At the r2SCAN level, La2AgZn3Ge4 (P-4m2) shows a 3d orbital population per Zn atom (occupied states) of 9.9, a Zn 3d-band center vs. EF (occupied states) of -8.10 eV, a 4s orbital population per Ge atom (occupied states) of 1.6, a Ge 4s-band center vs. EF (occupied states) of -8.89 eV, a 4p orbital population per Ge atom (occupied states) of 3.3 and a Ge 4p-band center vs. EF (occupied states) of -3.24 eV.